Computed values

sinoite (disilicon dinitride oxide), Al_i center, dopant-favourable growth limit, μ_Al − μ_Al(elemental) = -1.27 eV by r²SCAN with HSE06 band edges (remark: a lower state may be missing; an unsure finite-size correction; not checked against measurements) => formation energy with Fermi level at valence band top (charge -4) 28.47 eV
stibnite diantimony trisulfide, Te_S center, 4c site, 3 Sb neighbors, mean distance 2.63 Å, chemical potentials giving the lowest formation energy: Δμ(Te) = -0.22 eV, Δμ(S) = -0.53 eV (elemental references) by r²SCAN+rVV10 with HSE06 band edges (remark: a lower state may be missing; not checked against measurements) => formation energy with Fermi level at valence band top (charge +2) -0.66 eV, formation energy with Fermi level at valence band top (charge 0) 0.29 eV, formation energy with Fermi level at valence band top (charge -2) 3.35 eV, formation energy with Fermi level in mid gap 0.29 eV